Simulation summary

- hydroxylated (0001) surface of α-quartz SiO₂ with 9.7 geminal silanol groups nm⁻², etch step (*O)SiF3 + CF2(g) → SiF3-CF2-*O (CF2 inserting into the Si-O back bond; once the site has reacted with 1 HF), periodic surface cell, 1.44 nm² in area: transition-state theory on r2SCAN+rVV10 (remark: this method missed its lab check on barriers; a higher saddle may lie on the way) log10 of the rate of crossing the barrier in s⁻¹ (from the gas at 1 Torr, per free site, 25 °C) -16.4, log10 of the rate of crossing the barrier in s⁻¹ (from the gas at 1 Torr, per free site, 250 °C) -9.7, log10 of the rate of crossing the barrier in s⁻¹ (from the gas at 1 Torr, per free site, 600 °C) -6.0, log10 of the rate constant of crossing the barrier in s⁻¹ (from the adsorbed state, 25 °C) -12.1, log10 of the rate constant of crossing the barrier in s⁻¹ (from the adsorbed state, 250 °C) -2.9, log10 of the rate constant of crossing the barrier in s⁻¹ (from the adsorbed state, 600 °C) 2.0
- hydrogen-covered silicon (001)-2×1 surface containing rebonded SB steps, reaction Si2H6(g) + H* → Si2H5* + H2(g) (exchange with a surface group; the molecule's Si atom gives one of its own H atoms to the leaving group, and takes the surface's) at a surface Si atom that is rebonded to a step, slab model with a 4.73 nm² lateral cell: transition-state theory on r2SCAN+rVV10 (remark: not checked against measurements) log10 of the rate of crossing the barrier in s⁻¹ (from the gas at 1 Torr, per free site, 400 °C) -9.7, log10 of the rate of crossing the barrier in s⁻¹ (from the gas at 1 Torr, per free site, 600 °C) -6.6, log10 of the rate of crossing the barrier in s⁻¹ (from the gas at 1 Torr, per free site, 800 °C) -4.5, log10 of the rate of crossing the barrier in s⁻¹ (from the gas at 1 Torr, per free site, 1000 °C) -3.1, log10 of the rate constant of crossing the barrier in s⁻¹ (from the adsorbed state, 400 °C) -1.7, log10 of the rate constant of crossing the barrier in s⁻¹ (from the adsorbed state, 600 °C) 1.8